One H2 molecule in amorphous Ta3N5 network was studied in transition-state theory on r2SCAN+rVV10 (remark: not checked against measurements; a learned potential made the glass; for the intact gas, which may also react with the glass; may be too low, as a cell with no path isn't counted; uncertain by an order of magnitude or more; a real film may be far more permeable), where its common logarithm of the infinite-dilution permeability in mol m⁻¹ s⁻¹ Pa⁻¹ at T = 25 °C (median of 2 supercells) equals -45.6, its common logarithm of the infinite-dilution permeability in mol m⁻¹ s⁻¹ Pa⁻¹ at T = 200 °C (median of 2 supercells) equals -33.8 and its common logarithm of the infinite-dilution permeability in mol m⁻¹ s⁻¹ Pa⁻¹ at T = 400 °C (median of 2 supercells) equals -27.8.
One NH3 molecule in amorphous GeO2 network (at one cell's bottleneck, in a ring of 7 Ge and 7 O atoms, centred 1.79 Å from the nearest atom of the undisturbed glass, closest contact H to O 1.69 Å) was studied in transition-state theory on r2SCAN+rVV10 (remark: not checked against measurements; a learned potential made the glass; a lower path may be missing; uncertain by an order of magnitude or more; a real film may be far more permeable), where its log_10 of the 200 °C dilute-gas permeability through that cell, expressed in mol s⁻¹ m⁻¹ Pa⁻¹ equals -19.2 and its log_10 of the 400 °C dilute-gas permeability through that cell, expressed in mol s⁻¹ m⁻¹ Pa⁻¹ equals -18.3.